Simulation summary

a-InGaZnO<sub>4</sub> obtained at a quenching rate of 270 K ps⁻¹, O atom (neighbours Zn at 1.87 Å (which has 3 O), Ga at 1.94 Å (5 O), In at 2.18 Å (6 O), Ga at 2.20 Å (5 O); 2.79 Å from the defect) at an O vacancy (charge +2; the missing O was bonded to 1 Ga and 2 Zn; nearest metals Zn at 2.2 Å, Zn at 2.4 Å, Ga at 2.5 Å, Ga at 2.7 Å and Ga at 2.7 Å) | r2SCAN (remark: not checked against measurements; a learned potential made the glass; includes a lasting rearrangement of the glass; without the cell's charged background, about 0.2 eV higher per unit of positive charge; with the core hole its sign may differ) | O 1s binding energy shift in the initial-state approximation, relative to the O mean in the pristine film 0.49 eV | initial-state contribution to the O 1s binding energy shift, referenced to the same atom with no defect present 1.02 eV